1. loss of one H from BHOC(CH3)(CHC(CH3)(O))* to form BOC(CH3)(CHC(CH3)(O))* and H* on ruthenium (10-15): RPBE//rev-vdW-DF2 intrinsic activation energy of the surface step, from the adsorbed reactant 0.05 eV